Calculated properties

Compound & Space group & Method & Result \\
\hline
monoclinic PaK$_{3}$Br$_{6}$ & P2$_{1}$/c & r²SCAN+rVV10 & Br 4p PDOS per atom integrated over occupied states 5.5; mean energy of the filled bromine 4p states measured from the valence band edge -5.17 eV \\
Cs2LiWF6 & Pmmn & r²SCAN+U & energy above the ground-state hull 39 meV/atom; density ρ 5.53 g/cm^3 \\
orthorhombic Li$_{4}$PoO$_{4}$ & Cmcm & DFT-HSE06 & calculated electronic band gap 3.08 eV \\
trigonal AlMn$_{2}$Sr$_{3}$O$_{9}$ & P$\bar{3}$m1 & r²SCAN+U & average Bader charge of Sr 1.62 e; average Bader charge of Mn 2.03 e; average Bader charge of Al 2.60 e; average Bader charge of O -1.28 e \\